Simulation summary

r²SCAN predicts that CrMn2GeC (I4/mcm) has an average volume per atom of 12 Å³/atom.
r²SCAN predicts that Ba2Ga(OH)7 (C2/c) has an average volume per atom of 11 Å³/atom.